isolated slab with 6 metal-atom layers built from bulk P42/nmc Hf₀.₅Zr₀.₅O₂ in the (101) orientation, Miller indices for a 3.6 × 3.6 × 5.2 Å cell, alternating Hf and Zr planes, unpassivated, 2 In_Hf + 1 V_O per 45 Å² cell, dopants in the subsurface cation layer by r2SCAN on r2SCAN+rVV10 geometries (remark: the same calculation in r2SCAN+rVV10 missed its lab check; the doped film is only metastable; the doped film is only metastable with the dopants in the middle; includes a rearrangement of a face with the dopants in the middle) -> E_seg(In) vs. slab center, negative means segregation is favored -0.435 eV per In
homogeneous gas-phase protolytic reaction between Ti(CH₃)Cl₃ and H₂O₂ producing Ti(OOH)Cl₃ and CH₄ by ωB97M-V//ωB97X-D3(BJ) (remark: this method missed its lab check on activation energies) -> ΔH‡ (298 K, singlet path, vs. separated reactants) 34.6 kJ/mol
MgZnSe₂ (space group No. 115), Se-site H (H_Se), ordered alloy by HSE06 -> minimum H–Mg interatomic distance in charge state +1 1.87 Å, Δr(H) from the lattice site, q = +1 0.82 Å, minimum H–Mg interatomic distance in charge state -1 1.79 Å, Δr(H) from the lattice site, q = -1 1.43 Å
gas-phase dissociative ionization e⁻ + Fe(iPr-amd)2 → Fe(iPr-amd)⁺ + iPr-amd + 2 e⁻, iPr-amd: N,N'-diisopropylacetamidinato by PBE0-D3(BJ)//ωB97X-D3(BJ) (remark: not checked against measurements) -> 0 K thermochemical threshold energy 9.88 eV
Al₈SbAs₇ (space group No. 216), Ru interstitial (Ruᵢ), ordered alloy by r2SCAN with HSE06 band edges (remark: a lower state may be missing; such peaks were too low in GaN) -> free-to-bound emission peak (radiative hole capture, initial q = 0) 0.75 eV
near-interface Si dangling-bond defect backed by one Si and two O in SiO₂ on Si(110), 1.4 Å into the amorphous SiO2 from interface 1, total charge 0, reaction: Si-F + H2O → Si-OH + HF by r2SCAN+rVV10 (remark: one path at one site in one model; the products have a lower arrangement; not checked against measurements) -> energy of the final configuration relative to an isolated uncharged passivated centre and one H₂O molecule in vacuum 0.46 eV
H/Ag(111) with 6.9 H atoms nm⁻² adsorbed on the originally clean surface, reaction H(g) → H(surface), simulation cell with a 0.86 nm² cross-section parallel to the surface by r2SCAN+rVV10 (remark: this method missed its lab check) -> average reaction energy from zero to this coverage -2.26 eV
Al₂SbAs (space group No. 115), Al-site Ir (Ir_Al), ordered alloy by r2SCAN+rVV10 -> minimum Ir–As interatomic distance in charge state -1 2.43 Å, Δr(Ir) from the lattice site, q = -1 0.26 Å
amorphous InZnO_x (In/Zn = 5/1), O atom (bonded to 2 In and 1 Zn; 3.31 Å from the defect) at an O vacancy holding one H (charge -1; as H on metal; the missing O was bonded to 4 In; nearest metals In at 1.7 Å, In at 2.4 Å, In at 2.4 Å, In at 2.8 Å and Zn at 3.4 Å) by r²SCAN (remark: such values missed their lab check; a learned potential made the glass; metals trap two of the electrons, and in HSE06 such forms are almost never as stable as charge +1) -> nuclear quadrupole coupling constant C_Q of ¹⁷O 4.26 MHz, η (EFG) 0.65
4H-SiC (space group P63mc), N on C's site next to O on C's site, on the hexagonal site of C and the quasi-cubic site of C, net spin 1 μB at charge 0 and 0 μB at charge -1, in a metastable form at charge -1 by HISS (remark: one charge is never the lowest (negative U); such values missed their lab check) -> PL band width W(0 K) for hole capture by the -1 state 0.49 eV
Mg₃CdTe₄ (space group No. 215), Mo interstitial (Moᵢ), ordered alloy by r2SCAN+rVV10 with HSE06 band edges (remark: a lower state may be missing; spin-orbit coupling matters here, and is left out; less sure for a partly filled d or f shell; the host's gap may be too narrow) -> trap level E_t − E_v (1+/2+) 0.92 eV, trap depth E_c − E_t (1+/2+) 1.83 eV, trap level E_t − E_v (0/1+) 2.15 eV, donor ionization energy (0/1+) 0.60 eV
HfSSe (Se-Hf-S from the bottom) on HfSe₂ bilayer in AbC BcA stacking, stacking written from the bottom layer up, anion sites capitalized, lattice mismatch fully accommodated by strain by optB86b-vdW (remark: not checked against measurements) -> computed band gap 0.30 eV
PtSSe/HfS₂ heterobilayer (PtSSe on top, ordered S-Pt-Se from the bottom) under interlayer sliding from AbC AbC to AbC BcA stacking, stacking written from the bottom layer up, anion sites capitalized, lattice mismatch fully accommodated by strain by rev-vdW-DF2 (remark: not checked against measurements) -> lattice parameter 3.622 Å, electrostatic potential step change (top − bottom, in vacuum) 116.2 mV, switchable 2D polarisation (half the magnitude of the change in vertical dipole per unit area) 0.514 pC/m
one Re atom on a free-standing octahedral (1T) TiS₂ monolayer missing one S atom from its upper face, as adsorbed, incident from above by r2SCAN+rVV10 -> Re Bader charge 0.07 e, local magnetic moment on the Re atom from Hirshfeld partitioning 0.68 μ_B, net spin magnetization 1 μ_B, shortest rhenium–sulfur distance 2.31 Å, shortest rhenium–titanium distance 2.40 Å
Ta_1 on Pt(100) by RPBE (remark: the same calculation in r2SCAN+rVV10 missed its lab check on metal adatoms; the adatom is metastable, as it's lower once it enters or rearranges the surface) -> adatom binding energy relative to the free atom (negative = bound) -8.714 eV
Ti₅Si₃ (space group No. 193), Mn₅Si₃-type, uniaxial tension along [10-10], other stress components relaxed by r²SCAN -> E_strain at tensile strain ε = 15% 208.3 meV/atom, E_strain at tensile strain ε = 17.5% 269.0 meV/atom